Simulation summary

the reaction Cu(hfac)(vtms)* → Cu(hfac)* + vtms* on Al-terminated θ-CuAl2(001) precovered with 5.5 C2H5 per nm², 1.83 nm² cell, hfac: hexafluoroacetylacetonate, vtms: vinyltrimethylsilane, SiC5H12
functional: harmonic transition-state theory on rev-vdW-DF2
remark: this method missed its lab check on clean surfaces' barriers; the surface itself rearranges; it may split as it lands; no saddle was found on the path; may be too fast, as any rise to the separated fragments isn't counted
200 °C forward rate constant, log10(k/s⁻¹): 1.6
300 °C forward rate constant, log10(k/s⁻¹): 3.9
400 °C forward rate constant, log10(k/s⁻¹): 5.6

reaction Ni(tmeda)Cl2* → Ni(CH3N(CH2)CH2CH2N(CH3)CH3)Cl2* + H* on Al/Ni-terminated NiAl(110) precovered with 21.9 Ni per nm², 1.64 nm² cell, tmeda: tetramethylethylenediamine
functional: harmonic transition-state theory on r²SCAN+rVV10//rev-vdW-DF2
remark: the same calculation in rev-vdW-DF2 missed its lab check on clean surfaces' barriers; may include the slab's own magnetism; the program warned about an electronic state; an adsorbed state may be short-lived; may be too fast, as any rise to the separated fragments isn't counted; may be bound too weakly, as this method favours another spin
200 °C forward rate constant, log10(k/s⁻¹): 5.1
300 °C forward rate constant, log10(k/s⁻¹): 6.3
400 °C forward rate constant, log10(k/s⁻¹): 7.3

reaction HfF4* + Si* → HfF3* + SiF* on Si-terminated HfSi(210) (axes b < c < a)
functional: harmonic transition-state theory on RPBE//rev-vdW-DF2
remark: the saddle is only one stage's, and another may be higher; the barrier may be too low, as DFT didn't follow the whole path; DFT didn't follow the whole path
log10 of the forward rate constant in site⁻¹ s⁻¹ at 200 °C and unit coverages: 2.3
log10 of the forward rate constant in site⁻¹ s⁻¹ at 300 °C and unit coverages: 4.2
log10 of the forward rate constant in site⁻¹ s⁻¹ at 400 °C and unit coverages: 5.5
log10 kb (s⁻¹ per site, unit coverages) at 300 °C: 11.7

the reaction CH3CCC* → CH2CCC* + H* on Co/Si-terminated CoSi2(110)
functional: harmonic transition-state theory on r²SCAN+rVV10//rev-vdW-DF2
remark: the same calculation in rev-vdW-DF2 missed its lab check on barriers
200 °C forward rate constant, log10(k/s⁻¹): 6.9
300 °C forward rate constant, log10(k/s⁻¹): 7.9
400 °C forward rate constant, log10(k/s⁻¹): 8.6
log10 kb (s⁻¹ per site, unit coverages) at 300 °C: 9.6

reaction Ir(Me-amd)(CO)2* → Ir(Me-amd)(CO)* + CO* on Ir(111) precovered with 11.2 Al per nm², 1.61 nm² cell, Me-amd: N,N'-dimethylacetamidinate
functional: harmonic transition-state theory on RPBE//rev-vdW-DF2
remark: the surface itself rearranges; an adsorbed state may be short-lived; the barrier may be far too high, as the path may not begin at the reactant's lowest pose; the search may have missed a lower arrangement of the layer; may be too fast, as any rise to the separated fragments isn't counted
200 °C forward rate constant, log10(k/s⁻¹): -3.5
300 °C forward rate constant, log10(k/s⁻¹): -0.4
400 °C forward rate constant, log10(k/s⁻¹): 1.7

CH2NH2* → CHNH2* + H* on the Al-terminated D0₂₃ ZrAl3(110) surface
functional: harmonic transition-state theory on r²SCAN+rVV10//rev-vdW-DF2
remark: the same calculation in rev-vdW-DF2 missed its lab check on barriers
200 °C forward rate constant, log10(k/s⁻¹): -1.6
300 °C forward rate constant, log10(k/s⁻¹): 0.9
400 °C forward rate constant, log10(k/s⁻¹): 2.7
log10 kb (s⁻¹ per site, unit coverages) at 300 °C: 7.9

the reaction MoOCl4* → MoCl4* + O* on Mo(321) precovered with 5.4 Si per nm², 1.11 nm² cell
functional: harmonic transition-state theory on RPBE//rev-vdW-DF2
remark: it may split as it lands; the barrier may be too high, as the path starts above the reactants' lowest state; may be too fast, as any rise to the separated fragments isn't counted; further bonds break past the saddle
200 °C forward rate constant, log10(k/s⁻¹): 7.0
300 °C forward rate constant, log10(k/s⁻¹): 8.1
400 °C forward rate constant, log10(k/s⁻¹): 8.8

reaction Hf(CH3O)(MeCp)* → Hf(CH3O)* + (MeCp)* on Hf/N-terminated HfN(100)
functional: harmonic transition-state theory on optB88-vdW//rev-vdW-DF2
remark: the same calculation in rev-vdW-DF2 missed its lab check on barriers
200 °C forward rate constant, log10(k/s⁻¹): -7.5
300 °C forward rate constant, log10(k/s⁻¹): -4.0
400 °C forward rate constant, log10(k/s⁻¹): -1.5
log10 kb (s⁻¹ per site, unit coverages) at 300 °C: 6.9

reaction SiH4* + F* → SiH3* + HF* on Ru(0001) precovered with 11.8 F per nm², slab area 1.02 × 10⁻¹⁴ cm² per cell
functional: harmonic transition-state theory on optB88-vdW//rev-vdW-DF2
remark: the same calculation in rev-vdW-DF2 missed its lab check on clean surfaces' barriers; the barrier may be too high, as the path starts above the reactants' lowest state; only an estimate, as no saddle converged
log10 of the forward rate constant in site⁻¹ s⁻¹ at 200 °C and unit coverages: -2.2
log10 of the forward rate constant in site⁻¹ s⁻¹ at 300 °C and unit coverages: 0.5
log10 of the forward rate constant in site⁻¹ s⁻¹ at 400 °C and unit coverages: 2.4

the reaction Rh(CH2CHCHCH2)(Cp)* → Rh(CH2CHCHCH)(Cp)* + H* on Rh(111) precovered with 1.9 (Cp) per nm², 1.57 nm² cell
functional: harmonic transition-state theory on r²SCAN+rVV10//rev-vdW-DF2
remark: the same calculation in rev-vdW-DF2 missed its lab check on clean surfaces' barriers; an adsorbate's ring lies on the surface, and has nearly left its metal; an adsorbed state may be short-lived; the slab's lower magnetic state isn't used; may be too fast, as any rise to the separated fragments isn't counted
200 °C forward rate constant, log10(k/s⁻¹): 8.9
300 °C forward rate constant, log10(k/s⁻¹): 9.6
400 °C forward rate constant, log10(k/s⁻¹): 10.1

surface reaction SiH3CH3_ad → SiH2CH3_ad + H_ad on Si-terminated WSi2(112) (tetragonal phase) in the presence of 8.0 coadsorbed Cl per nm², slab area 1.24 × 10⁻¹⁴ cm² per cell
functional: harmonic transition-state theory on RPBE//rev-vdW-DF2
remark: the surface itself rearranges; the layer rearranges into a lower form than its reference; the layer has a lower arrangement that the search missed; counts from the reactant's rearranged layer; the top may be too high, as its layer is in a higher form than the reactant's; may include a further rebuilding of the surface; the reactant is unbound in this method, so this means little
200 °C forward rate constant, log10(k/s⁻¹): -16.7
300 °C forward rate constant, log10(k/s⁻¹): -11.8
400 °C forward rate constant, log10(k/s⁻¹): -8.4

reaction NiCp2* → Ni(cyclo[CCHCHCHCH])(Cp)* + H* on Ni/Si-terminated NiSi(010) (axes b < a < c)
functional: harmonic transition-state theory on rev-vdW-DF2
remark: this method missed its lab check on barriers
200 °C forward rate constant, log10(k/s⁻¹): 5.3
300 °C forward rate constant, log10(k/s⁻¹): 6.7
400 °C forward rate constant, log10(k/s⁻¹): 7.7
log10 of the reactive sticking coefficient at 300 °C: 0.0

SiH3N(CH3)2* → N(CH3)2* + SiH3* on Cl-precovered, Si-terminated TaSi2(10-12) (7.9 Cl/nm²), slab area 1.53 × 10⁻¹⁴ cm² per cell
functional: harmonic transition-state theory on rev-vdW-DF2
remark: this method missed its lab check on clean surfaces' barriers; the surface itself rearranges; the layer rearranges into a higher form than its reference, and a lower one may exist; an adsorbed state may be short-lived; it may split as it lands; the layer has a lower arrangement that the search missed; may include a further rebuilding of the surface; may be too fast, as any rise to the separated fragments isn't counted
200 °C forward rate constant, log10(k/s⁻¹): 7.3
300 °C forward rate constant, log10(k/s⁻¹): 8.4
400 °C forward rate constant, log10(k/s⁻¹): 9.2

MoOCl4* dissociation to MoCl4* and O* on Mo/Si-terminated t-MoSi2(110)
functional: harmonic transition-state theory on r²SCAN+rVV10//rev-vdW-DF2
remark: the same calculation in rev-vdW-DF2 missed its lab check on barriers; it probably has a faster way to split
200 °C forward rate constant, log10(k/s⁻¹): 7.1
300 °C forward rate constant, log10(k/s⁻¹): 8.1
400 °C forward rate constant, log10(k/s⁻¹): 8.8
log10 kb (s⁻¹ per site, unit coverages) at 300 °C: -1.5
log10 of the reactive sticking coefficient at 300 °C: 0.0

reaction NH* + O* → OH* + N* on Al/Ru-terminated RuAl(110)
functional: harmonic transition-state theory on RPBE//rev-vdW-DF2
log10 of the forward rate constant in site⁻¹ s⁻¹ at 200 °C and unit coverages: 0.2
log10 of the forward rate constant in site⁻¹ s⁻¹ at 300 °C and unit coverages: 2.5
log10 of the forward rate constant in site⁻¹ s⁻¹ at 400 °C and unit coverages: 4.2
log10 kb (s⁻¹ per site, unit coverages) at 300 °C: 4.7

reaction Ni(CH2CHCH)(Cp)* → Ni(Cp)* + CH2CHCH* on Ni-terminated δ-Ni2Si(100) (axes b < a < c)
functional: harmonic transition-state theory on RPBE//rev-vdW-DF2
remark: an adsorbate's ring lies on the surface, and has nearly left its metal
200 °C forward rate constant, log10(k/s⁻¹): 9.7
300 °C forward rate constant, log10(k/s⁻¹): 10.3
400 °C forward rate constant, log10(k/s⁻¹): 10.8

reaction Co(tmeda)Cl2* → Co(CH3N(CH2)CH2CH2N(CH3)CH3)Cl2* + H* on Co/Si-terminated CoSi(100) precovered with 10.2 H per nm², 1.56 nm² cell, tmeda: tetramethylethylenediamine
functional: harmonic transition-state theory on optB88-vdW//rev-vdW-DF2
remark: the same calculation in rev-vdW-DF2 missed its lab check on clean surfaces' barriers; may be too fast, as any rise to the separated fragments isn't counted
200 °C forward rate constant, log10(k/s⁻¹): -5.1
300 °C forward rate constant, log10(k/s⁻¹): -1.9
400 °C forward rate constant, log10(k/s⁻¹): 0.4
log10(reaction probability per collision from the gas) at 300 °C, site blocking by the layer ignored: -12.0

the reaction Al(CH3CH(CH2)CH3)3F* → Al(CH3CH(CH2)CH3)2F* + CH3CH(CH2)CH3* on Al/Ir-terminated IrAl(110)
functional: harmonic transition-state theory on optB88-vdW//rev-vdW-DF2
remark: the same calculation in rev-vdW-DF2 missed its lab check on barriers; a bond is so stretched that an adsorbate may be little more than its pieces; the path may not begin at the reactant's pose; DFT didn't follow the whole path
200 °C forward rate constant, log10(k/s⁻¹): 4.9
300 °C forward rate constant, log10(k/s⁻¹): 6.2
400 °C forward rate constant, log10(k/s⁻¹): 7.1
log10 kb (s⁻¹ per site, unit coverages) at 300 °C: -2.1

CH3C(O)CHCCH2* → CH3CCHCCH2* + O* on η2-CuAl(001) (Al/Cu-terminated, axis convention b < c < a)
functional: harmonic transition-state theory on optB88-vdW//rev-vdW-DF2
remark: the same calculation in rev-vdW-DF2 missed its lab check on barriers; the surface itself rearranges
200 °C forward rate constant, log10(k/s⁻¹): 5.0
300 °C forward rate constant, log10(k/s⁻¹): 6.2
400 °C forward rate constant, log10(k/s⁻¹): 7.2
log10 kb (s⁻¹ per site, unit coverages) at 300 °C: 1.5
log10 of the reactive sticking coefficient at 300 °C: 0.0

reaction TiCpCl3* → TiCpCl2* + Cl* on Si-terminated C54-TiSi2(111) precovered with 7.3 CH3 per nm², slab area 1.36 × 10⁻¹⁴ cm² per cell
functional: harmonic transition-state theory on r²SCAN+rVV10//rev-vdW-DF2
remark: the same calculation in rev-vdW-DF2 missed its lab check on clean surfaces' barriers; the surface itself rearranges; the layer rearranges into a lower form than its reference; the barrier may be too high, as the path starts above the reactants' lowest state; counts from the reactant's rearranged layer; the top may be too high, as its layer is in a higher form than the reactant's; may include a further rebuilding of the surface; may be too fast, as any rise to the separated fragments isn't counted
200 °C forward rate constant, log10(k/s⁻¹): 1.3
300 °C forward rate constant, log10(k/s⁻¹): 3.2
400 °C forward rate constant, log10(k/s⁻¹): 4.5

N(CH3)2(ads) → CH3NCH2(ads) + H(ads) on NbSi2(10-12) (Si termination, N precoverage 5.9 nm⁻²), slab area 1.53 × 10⁻¹⁴ cm² per cell
functional: harmonic transition-state theory on rev-vdW-DF2
remark: this method missed its lab check on clean surfaces' barriers; the surface itself rearranges; the layer has a lower arrangement that the search missed; the barrier may be too low, as DFT didn't follow the whole path
200 °C forward rate constant, log10(k/s⁻¹): 0.9
300 °C forward rate constant, log10(k/s⁻¹): 3.1
400 °C forward rate constant, log10(k/s⁻¹): 4.7

reaction ZrCpCl3* → ZrCpCl2* + Cl* on Si-terminated ZrSi2(021) (axes c < a < b)
functional: harmonic transition-state theory on optB88-vdW//rev-vdW-DF2
remark: the same calculation in rev-vdW-DF2 missed its lab check on barriers; the barrier may be too low, as DFT didn't follow the whole path
200 °C forward rate constant, log10(k/s⁻¹): 11.1
300 °C forward rate constant, log10(k/s⁻¹): 11.3
400 °C forward rate constant, log10(k/s⁻¹): 11.5
log10 kb (s⁻¹ per site, unit coverages) at 300 °C: 3.7
log10 of the reactive sticking coefficient at 300 °C: 0.0

the reaction Si2H6* → 2 SiH3* on Si-terminated MnP-type RhSi(011) (axes b < a < c) precovered with 12.6 Si per nm², 1.58 nm² cell
functional: harmonic transition-state theory on optB88-vdW//rev-vdW-DF2
remark: the same calculation in rev-vdW-DF2 missed its lab check on clean surfaces' barriers; the search may have missed a lower arrangement of the layer
200 °C forward rate constant, log10(k/s⁻¹): 2.7
300 °C forward rate constant, log10(k/s⁻¹): 4.2
400 °C forward rate constant, log10(k/s⁻¹): 5.4
log10 kb (s⁻¹ per site, unit coverages) at 300 °C: -4.2
log10 of the reactive sticking coefficient at 300 °C: -6.4

reaction Sc(cyclo[CCHCHCHCH])CpCl* → ScCpCl* + cyclo[CCHCHCHCH]* on Sc/Si-terminated ScSi(010) (axes c < a < b)
functional: harmonic transition-state theory on r²SCAN+rVV10//rev-vdW-DF2
remark: the same calculation in rev-vdW-DF2 missed its lab check on barriers; the saddle has no imaginary mode on a rigid slab; DFT didn't follow the whole path
200 °C forward rate constant, log10(k/s⁻¹): -1.6
300 °C forward rate constant, log10(k/s⁻¹): 1.0
400 °C forward rate constant, log10(k/s⁻¹): 2.8
log10 kb (s⁻¹ per site, unit coverages) at 300 °C: 8.9

the reaction CO* → C* + O* on Si-terminated Mo3Si(110) precovered with 3.0 CO per nm², 1.35 nm² cell
functional: harmonic transition-state theory on RPBE//rev-vdW-DF2
200 °C forward rate constant, log10(k/s⁻¹): -9.2
300 °C forward rate constant, log10(k/s⁻¹): -5.5
400 °C forward rate constant, log10(k/s⁻¹): -2.9
log10 kb (s⁻¹ per site, unit coverages) at 300 °C: 2.0

CHCCHCC* → CHCC* + CHC* step on a mixed Al/Co-terminated CoAl(110) slab carrying 6.6 co-adsorbed O per nm², slab area 0.91 × 10⁻¹⁴ cm² per cell
functional: harmonic transition-state theory on rev-vdW-DF2
remark: this method missed its lab check on clean surfaces' barriers; the layer rearranges into a higher form than its reference, and a lower one may exist; the barrier may be far too high, as the top wasn't joined to the reactant; no saddle, as the path falls straight to the products
200 °C forward rate constant, log10(k/s⁻¹): -0.4
300 °C forward rate constant, log10(k/s⁻¹): 2.1
400 °C forward rate constant, log10(k/s⁻¹): 3.9
log10 kb (s⁻¹ per site, unit coverages) at 300 °C: -2.3

reaction H2* → 2 H* on Al-terminated Al3Ta(110) precovered with 3.6 N(CH3)2 per nm², slab area 1.4 × 10⁻¹⁴ cm² per cell
functional: harmonic transition-state theory on rev-vdW-DF2
remark: this method missed its lab check on clean surfaces' barriers; the saddle is mainly another motion than the bond's breaking
200 °C forward rate constant, log10(k/s⁻¹): 1.1
300 °C forward rate constant, log10(k/s⁻¹): 2.7
400 °C forward rate constant, log10(k/s⁻¹): 3.9
log10 kb (s⁻¹ per site, unit coverages) at 300 °C: 0.3
log10(reaction probability per collision from the gas) at 300 °C, site blocking by the layer ignored: -9.1